crystal  symmetry  method  E_mix (ref. CuAlO₂ and AgAlO₂, both R3̄m) [meV/atom]
Ag1 Al2 Cu1 O4  P2/m, #10  MACE-MPA-0 (machine-learned potential)  19.83